Computed values

LaSn3S6(100) slab [P21/m], top layer Sn, then S by r²SCAN+rVV10 → work function φ 5.17 eV
Y2MgZn4(001) slab [C2/m], top layer Y, then Zn by r2SCAN → work function φ 3.15 eV
SrIr2As2 [I4/mmm], (101) surface, ending in As over Ir by r2SCAN → work function φ 4.00 eV
Hf4FeCo(211) slab [I422], top layer Fe, then Hf by r2SCAN → work function φ 3.91 eV
AlCr4Se8(111) slab [F-43m], top layer Al, then 4 Se by r2SCAN → work function φ 6.25 eV
HfNb5C4(20-1) slab [C2/m], top layer a half layer of Nb, then Nb and 2 C by r2SCAN → work function φ 3.58 eV
CaNiAs(0001) slab [P-6m2], top layer Ca, then NiAs by r2SCAN → work function φ 3.38 eV
La4MgIr [F-43m], (111) surface, ending in 3 La over Mg, 3 La and 3 Ir by r2SCAN → work function φ 2.69 eV
η-MgZn2(0001) slab, top layer a half layer of Mg, then 3 Zn by r2SCAN → work function φ 3.59 eV
Sr2CoZnN [P4/mmm], (100) surface, ending in SrCoN over SrZn by r2SCAN → work function φ 2.55 eV
Sr2Ti2O5(010) slab [Imma], top layer TiO, then O by r2SCAN → work function φ 3.32 eV
TiNbO4(001) slab [Cm], top layer a half layer of Nb, then O by r2SCAN → work function φ 3.92 eV